With TASK on r²SCAN geometries, we obtain for Si3Ge (space group P-4m2) in which Te replaces 1.56% of the Ge atoms (1.9×10²⁰ cm⁻³) (ordered alloy, neutral dopants in a periodic supercell, undoped r2SCAN lattice parameters, without SOC) (remark: not checked against measurements; its carriers are neither clearly free nor bound) an energy of the conduction valley at 0.33 of the way from Γ to Z relative to the band edge (undoped host) of 0.254 eV.